Computed values

MoO2(C2H5)I(ads) → MoO2I(ads) + C2H5(ads) on Mo(110) by harmonic transition-state theory on RPBE//rev-vdW-DF2 → log10 of the forward rate constant in s⁻¹ (200 °C) 7.7, log10 of the forward rate constant in s⁻¹ (300 °C) 8.6, log10 of the forward rate constant in s⁻¹ (400 °C) 9.2
Li and B co-doped wurtzite ZnO (4.17% and 4.17% of cation sites, respectively), stress-free, one quasi-random Zn44Li2B2O48 cell by r²SCAN (remark: not checked against measurements) → electromechanical coupling kt² 7.2 %